Computed values

| crystal | case | method | result |
|---|---|---|---|
| first intermediate in the aqueous cleavage of the Si-N bond of Si(NHSiH3)(NH2)2-NH2 (a cluster model of silicon nitride) by two HF | 3 further explicit waters, etchant at 1 mol/L, its parts already together, associative path; at this point: adduct | B3LYP-D4/C-PCM | Si-N distance (bond to the leaving group) 2.004 Å; Si-F distance (new bond) 1.725 Å; angle between the new bond and the bond to the leaving group 178 degrees |
| the first intermediate in the aqueous cleavage of the Si-N bond of Si(NH2)2(OH)-N(SiH3)2 (a cluster model of silicon nitride) by HF with H3PO4 | 3 further explicit waters, etchant at 1 mol/L, its parts already together, associative path; at this point: adduct | B3LYP-D4/C-PCM | Si-N distance (bond to the leaving group) 1.757 Å |
| the second intermediate in the aqueous cleavage of the Si-N bond of Si(CH3)(NH2)2-NHSiH3 (a cluster model of SiCN) by HF with H3PO4 | 3 further explicit waters, etchant at 1 mol/L, its parts already together, associative path; at this point: adduct | B3LYP-D4/C-PCM | Si-N distance (bond to the leaving group) 1.819 Å; Si-F distance (new bond) 1.703 Å; angle between the new bond and the bond to the leaving group 88 degrees |
| transition state of the gas-phase ligand exchange SiH(N(CH3)2)3 + Zn(C2H5)2 → SiH(CH2CH3)(N(CH3)2)2 + Zn(N(CH3)2)(C2H5) | S = 0 pathway | ωB97X-D3(BJ) | Si-N distance (breaking bond) 1.81 Å; Si-N Mayer bond order (breaking bond) 0.84; Zn-C distance (breaking bond) 2.21 Å; Zn-C Mayer bond order (breaking bond) 0.42; Si-C distance (forming bond) 2.45 Å; Si-C Mayer bond order (forming bond) 0.52 |
| third intermediate along the aqueous H2PO4⁻ etching pathway of silicon nitride, modeled as Si-N bond cleavage in the Si(NH2)2F-N(SiH3)2 cluster | 3 further explicit waters, etchant at 1 mol/L, associative path; at this point: adduct | B3LYP-D4/C-PCM | Si-N distance (bond to the leaving group) 1.831 Å |
| first intermediate in the aqueous cleavage of the Si-N bond of Si(NHSiH3)2F-NHSiH3 (a cluster model of silicon nitride) by water (helped by acetic acid) | 3 further explicit waters, etchant at 1 mol/L, associative path; at this point: adduct | B3LYP-D4/C-PCM | Si-N distance (bond to the leaving group) 1.749 Å; Si-O distance (new bond) 1.930 Å; angle between the new bond and the bond to the leaving group 90 degrees |
| the second intermediate in the aqueous cleavage of the Si-N bond of SiF3-NHSiH3 (a cluster model of silicon nitride) by water | 2 further explicit waters, in pure water, associative path; at this point: adduct | B3LYP-D4/C-PCM | Si-N distance (bond to the leaving group) 1.749 Å |
| second transition state in the aqueous cleavage of the Si-N bond of Si(NHSiH3)(OH)2-NHSiH3 (a silicon nitride cluster model) by OH⁻ with N(CH3)4⁺ | 3 further explicit waters, etchant at 1 mol/L, its parts already together, associative path; at this point: H transfer | B3LYP-D4/C-PCM | Si-N distance (bond to the leaving group) 1.939 Å; magnitude of the imaginary frequency 942 cm-1 |
| first intermediate (INT1) of H3PO4-promoted hydrolytic Si–N scission in the SiN_x model cluster SiF3-NHSi(NH2)3 in water | 3 further explicit waters, etchant at 1 mol/L, associative path; at this point: adduct | B3LYP-D4/C-PCM | Si-N distance (bond to the leaving group) 1.714 Å; Si-O distance (new bond) 1.844 Å; angle between the new bond and the bond to the leaving group 89 degrees |
| third intermediate, HF(aq) cleavage of Si-N in Si(NHSiH3)2(NH2)-NHSiH3 (Si₃N₄ cluster) | 3 further explicit waters, etchant at 1 mol/L, associative path; at this point: adduct | B3LYP-D4/C-PCM | Si-N distance (bond to the leaving group) 1.755 Å; Si-F distance (new bond) 1.729 Å; angle between the new bond and the bond to the leaving group 91 degrees |
| second intermediate in the aqueous cleavage of the Si-N bond of Si(NH2)(OH)2-N(SiH3)2 (a cluster model of silicon nitride) by H3PO4 with H3O⁺ | 3 further explicit waters, etchant at 1 mol/L, its parts already together, associative path; at this point: adduct | B3LYP-D4/C-PCM | Si-N distance (bond to the leaving group) 1.979 Å |